Calculated properties

Crystal  Case  Method  Remark  Result
clean NiSi(010) surface (indexed in Pnma with b as the shortest axis)  surface Ni atom (bonded to H and 5 Si, and to Al of the adsorbate; 0.2 Å above the adsorbate-free surface's top heavy atom) beside intact adsorbed AlH3(NMe3), 0.89 nm⁻² coverage  r2SCAN ΔSCF on r2SCAN+rVV10 geometries  its lab check passed, but had no case like this; the thin slab distorts; the surface is metastable, as it has a lower form; its calibration, in a metal, may not carry over; at best metastable, as a reacted form is lower  core-level Ni 2p3/2 binding energy (from the Fermi level, calibrated to one measured line) 853.19 eV
bare NiAl(110)  surface Ni atom (bonded to 6 Al and 4 Ni, and to Ti of the adsorbate; 0.1 Å below the adsorbate-free surface's top heavy atom) beside reacted TiI4 (split into I3Ti (on Ni) and I (on Al and Ni)), coverage 1.08 per nm²  PBEsol ΔSCF on r2SCAN+rVV10 geometries  its lab check passed, but had no case like this; other products may be lower  core-level Ni 2p3/2 binding energy (from the Fermi level, calibrated to one measured line) 853.27 eV; core-level Ni 2p3/2 binding-energy shift (relative to the substrate's own line) 0.40 eV